Calculated properties

- gaseous MoOCl2, name: dichlorooxomolybdenum: binary-encounter-Bethe (BEB) theory on G0W0 levels//ωB97X-D3(BJ) (remark: not checked against measurements) electron-impact ionization rate coefficient (Maxwellian electrons, kT = 2 eV) 2.5e-16 m³/s, electron-impact ionization rate coefficient (Maxwellian electrons, kT = 3 eV) 2.3e-15 m³/s, electron-impact ionization rate coefficient (Maxwellian electrons, kT = 5 eV) 1.6e-14 m³/s, electron-impact ionization rate coefficient (Maxwellian electrons, kT = 10 eV) 8.8e-14 m³/s
- gaseous Si(SH)4, name: tetrakis(sulfanyl)silane: binary-encounter-Bethe (BEB) theory on G0W0 levels//ωB97X-D3(BJ) (remark: not checked against measurements) electron-impact ionization rate coefficient (Maxwellian electrons, kT = 2 eV) 6.8e-16 m³/s, electron-impact ionization rate coefficient (Maxwellian electrons, kT = 3 eV) 5.4e-15 m³/s, electron-impact ionization rate coefficient (Maxwellian electrons, kT = 5 eV) 3.3e-14 m³/s, electron-impact ionization rate coefficient (Maxwellian electrons, kT = 10 eV) 1.6e-13 m³/s
- gaseous GeCl2(NEtMe), name: dichloro(ethylmethylamido)germanium: binary-encounter-Bethe (BEB) theory on G0W0 levels//ωB97X-D3(BJ) (remark: not checked against measurements) electron-impact ionization rate coefficient (Maxwellian electrons, kT = 2 eV) 5.7e-16 m³/s, electron-impact ionization rate coefficient (Maxwellian electrons, kT = 3 eV) 4.6e-15 m³/s, electron-impact ionization rate coefficient (Maxwellian electrons, kT = 5 eV) 3e-14 m³/s, electron-impact ionization rate coefficient (Maxwellian electrons, kT = 10 eV) 1.5e-13 m³/s
- gaseous ZnMe2(py), name: dimethyl(pyridine)zinc: binary-encounter-Bethe (BEB) theory on G0W0 levels//ωB97X-D3(BJ) (remark: not checked against measurements) electron-impact ionization rate coefficient (Maxwellian electrons, kT = 2 eV) 6.8e-16 m³/s, electron-impact ionization rate coefficient (Maxwellian electrons, kT = 3 eV) 5e-15 m³/s, electron-impact ionization rate coefficient (Maxwellian electrons, kT = 5 eV) 3.1e-14 m³/s, electron-impact ionization rate coefficient (Maxwellian electrons, kT = 10 eV) 1.5e-13 m³/s
- gaseous Mg(SiH3)Cl, name: chloro(silyl)magnesium: binary-encounter-Bethe (BEB) theory on G0W0 levels//ωB97X-D3(BJ) (remark: not checked against measurements) electron-impact ionization rate coefficient (Maxwellian electrons, kT = 2 eV) 4.2e-16 m³/s, electron-impact ionization rate coefficient (Maxwellian electrons, kT = 3 eV) 3.4e-15 m³/s, electron-impact ionization rate coefficient (Maxwellian electrons, kT = 5 eV) 2.1e-14 m³/s, electron-impact ionization rate coefficient (Maxwellian electrons, kT = 10 eV) 9.7e-14 m³/s
- gaseous TeMe(NEt2), name: (diethylamido)(methyl)tellurium: binary-encounter-Bethe (BEB) theory on G0W0 levels//ωB97X-D3(BJ) (remark: not checked against measurements) electron-impact ionization rate coefficient (Maxwellian electrons, kT = 2 eV) 1.3e-15 m³/s, electron-impact ionization rate coefficient (Maxwellian electrons, kT = 3 eV) 7.9e-15 m³/s, electron-impact ionization rate coefficient (Maxwellian electrons, kT = 5 eV) 4.1e-14 m³/s, electron-impact ionization rate coefficient (Maxwellian electrons, kT = 10 eV) 1.9e-13 m³/s
- gaseous ZrF(OH)2, name: fluorodihydroxozirconium: binary-encounter-Bethe (BEB) theory on G0W0 levels//ωB97X-D3(BJ) (remark: not checked against measurements) electron-impact ionization rate coefficient (Maxwellian electrons, kT = 2 eV) 6.2e-16 m³/s, electron-impact ionization rate coefficient (Maxwellian electrons, kT = 3 eV) 3.2e-15 m³/s, electron-impact ionization rate coefficient (Maxwellian electrons, kT = 5 eV) 1.6e-14 m³/s, electron-impact ionization rate coefficient (Maxwellian electrons, kT = 10 eV) 7.1e-14 m³/s
- gaseous CS, name: carbon monosulfide: binary-encounter-Bethe (BEB) theory on Hartree-Fock orbitals with an ωB97M-V threshold (remark: not checked against measurements) electron-impact ionization rate coefficient (Maxwellian electrons, kT = 2 eV) 9.3e-17 m³/s, electron-impact ionization rate coefficient (Maxwellian electrons, kT = 3 eV) 9.4e-16 m³/s, electron-impact ionization rate coefficient (Maxwellian electrons, kT = 5 eV) 6.8e-15 m³/s, electron-impact ionization rate coefficient (Maxwellian electrons, kT = 10 eV) 3.6e-14 m³/s
- gaseous Sc(allyl)3, name: tris(allyl)scandium: binary-encounter-Bethe (BEB) theory on Hartree-Fock orbitals with an ωB97M-V threshold (remark: not checked against measurements) electron-impact ionization rate coefficient (Maxwellian electrons, kT = 2 eV) 1.5e-15 m³/s, electron-impact ionization rate coefficient (Maxwellian electrons, kT = 3 eV) 8.6e-15 m³/s, electron-impact ionization rate coefficient (Maxwellian electrons, kT = 5 eV) 4.4e-14 m³/s, electron-impact ionization rate coefficient (Maxwellian electrons, kT = 10 eV) 2e-13 m³/s
- gaseous ZnH(OiPr), name: hydrido(isopropoxo)zinc: binary-encounter-Bethe (BEB) theory on Hartree-Fock orbitals with an ωB97M-V threshold (remark: not checked against measurements) electron-impact ionization rate coefficient (Maxwellian electrons, kT = 2 eV) 2.3e-16 m³/s, electron-impact ionization rate coefficient (Maxwellian electrons, kT = 3 eV) 2e-15 m³/s, electron-impact ionization rate coefficient (Maxwellian electrons, kT = 5 eV) 1.4e-14 m³/s
- gaseous SiMe(OEt)2, name: diethoxo(methyl)silicon: binary-encounter-Bethe (BEB) theory on G0W0 levels//ωB97X-D3(BJ) (remark: not checked against measurements) electron-impact ionization rate coefficient (Maxwellian electrons, kT = 2 eV) 5.7e-16 m³/s, electron-impact ionization rate coefficient (Maxwellian electrons, kT = 3 eV) 4.2e-15 m³/s, electron-impact ionization rate coefficient (Maxwellian electrons, kT = 5 eV) 2.7e-14 m³/s, electron-impact ionization rate coefficient (Maxwellian electrons, kT = 10 eV) 1.4e-13 m³/s
- gaseous ZnMeF, name: fluoro(methyl)zinc: binary-encounter-Bethe (BEB) theory on G0W0 levels//ωB97X-D3(BJ) (remark: not checked against measurements) electron-impact ionization rate coefficient (Maxwellian electrons, kT = 2 eV) 7.8e-17 m³/s, electron-impact ionization rate coefficient (Maxwellian electrons, kT = 3 eV) 8.4e-16 m³/s, electron-impact ionization rate coefficient (Maxwellian electrons, kT = 5 eV) 6.8e-15 m³/s, electron-impact ionization rate coefficient (Maxwellian electrons, kT = 10 eV) 4.1e-14 m³/s